SnHg3F6 in Pnnm, No. 58, no spin
functional: r2SCAN
heat of formation: -1.94 eV/atom

Li2MgPb3 in P4/mmm, wavelength: 633, thickness: 10
functional: PBEsol, for the best-conducting or the mean polarisation
lowest plasmon energy ħω_p (highest-conductivity or averaged polarization): 12.10 eV